Calculated properties

According to PBEsol, the (001) face of KLiCu2Br4 in No. 23 (slab thickness = 4.2 Å) has a theoretical direct gap Eg,dir of 2.822 eV. According to vdW-DF3-opt2, the (10-10) face of Y3Ni2CuAl3 in No. 189 (slab thickness = 18.1 Å) has a work function φ of 3.31 eV. At the PET-OMAD-S (machine-learned potential) level, InAl4PSb4 in No. 82 shows an enthalpy of formation of -0.17 eV/atom. At the HSEsol level, an atomically thin sheet of Tl5InS4 in No. 12 (1L) shows a theoretical VBM–CBM gap of 0.97 eV.